BeAu2 (space group I4/mmm) by LAK (remark: doubtful: it relaxed to a cell whose proportions differ from the given one's by over 8%) -> density of states within about 0.2 eV of the Fermi level 0.223 states/eV per atom, mean Fermi velocity 11.09 10⁵ m/s
VNb2N3 (space group P-6m2), on the lattice of VW2N3 by LDA -> density of states within about 0.2 eV of the Fermi level 0.137 states/eV per atom
SnTaS4 (space group P3m1) by LDA -> density of states within about 0.2 eV of the Fermi level 0.344 states/eV per atom
SrYPd4C4 (space group F222) by revPBE -> density of states within about 0.2 eV of the Fermi level 0.495 states/eV per atom
Ga2Al2N3Sb (space group Pm) by LAK -> density of states within about 0.2 eV of the Fermi level 0.086 states/eV per atom
ZrSi3C4 (space group Pm), at 3 GPa by PBE -> density of states within about 0.2 eV of the Fermi level 0.239 states/eV per atom
BaPtSb (space group P-6m2) by PBEsol -> density of states within about 0.2 eV of the Fermi level 0.677 states/eV per atom
ZrSi2C2Sn (space group Imm2), using the GeSi2C2Sn cell parameters by PBE -> density of states within about 0.2 eV of the Fermi level 0.585 states/eV per atom
HfWTi3C5 (space group R3m) by PBE -> density of states within about 0.2 eV of the Fermi level 0.237 states/eV per atom
NbWCN (space group Pmm2), sheared by +2.25% between the [001] and [010] axes by rev-vdW-DF2 -> density of states within about 0.2 eV of the Fermi level 0.116 states/eV per atom
TaSi4C5 (space group Imm2) by GFN1-xTB (tight binding) -> density of states within about 0.2 eV of the Fermi level 0.413 states/eV per atom
TiSnS2Se2 (space group Pm) by LDA -> density of states within about 0.2 eV of the Fermi level 0.246 states/eV per atom
SnSi3CGe3 (space group Pmm2) by LDA (VWN) -> density of states within about 0.2 eV of the Fermi level 0.129 states/eV per atom
WAlN2 (space group P3m1) by rSCAN -> density of states within about 0.2 eV of the Fermi level 0.653 states/eV per atom, mean Fermi velocity 2.427 10⁵ m/s
ordered Ga0.5Al0.5Bi (space group P3m1), +2% (0001) biaxial strain by WC (remark: doubtful) -> density of states within about 0.2 eV of the Fermi level 0.053 states/eV per atom
In2Al2NAs3 (space group Pm), -2.4% uniaxial deformation along [100] by WC -> density of states within about 0.2 eV of the Fermi level 0.083 states/eV per atom, energy relative to the unstrained cell 2.052 meV/atom, uniaxial stress, positive in tension -1.216 GPa
Hf2ZrNb2N5 (space group R-3m), +2% (0001) biaxial strain by PBE -> density of states within about 0.2 eV of the Fermi level 0.424 states/eV per atom, mean in-plane stress, positive in tension 6.663 GPa
Pt2Si3C3Sn2 (space group P3m1), +2.4% biaxial strain in the (11-20) plane, other dimensions held by rVV10 -> density of states within about 0.2 eV of the Fermi level 0.311 states/eV per atom, mean in-plane stress, positive in tension 7.138 GPa
D03 Fe3Ga (space group Fm-3m) by RPBE -> density of states within about 0.2 eV of the Fermi level 1.071 states/eV per atom, mean Fermi velocity 2.568 10⁵ m/s, spin polarisation near the Fermi level -54.13 %, largest spin moment on one atom 2.457 μB [experiment: ordered moment 1.5 μB (for Fe, 298 K, site A)]
TaSnSe4 (space group P-3m1), (0001)-plane biaxial strain: +3%, cell clamped out of plane by PBE+D3(BJ) -> density of states within about 0.2 eV of the Fermi level 0.404 states/eV per atom, energy relative to the unstrained cell 19.23 meV/atom, mean in-plane stress, positive in tension 4.108 GPa
WPF (space group P-6m2) by LDA -> density of states within about 0.2 eV of the Fermi level 0.922 states/eV per atom
Ca2PbSn5 (space group Pmmm) by PBEsol -> density of states within about 0.2 eV of the Fermi level 0.367 states/eV per atom
CuTiPSb (space group P3m1), 2 GPa by PBE -> density of states within about 0.2 eV of the Fermi level 0.398 states/eV per atom, mean Fermi velocity 5.557 10⁵ m/s
purple gold (AuAl2), -1.5% uniaxial deformation along [001] by PBEsol -> density of states within about 0.2 eV of the Fermi level 0.302 states/eV per atom, mean Fermi velocity 10.77 10⁵ m/s, energy relative to the unstrained cell 0.997 meV/atom, uniaxial stress, positive in tension -1.173 GPa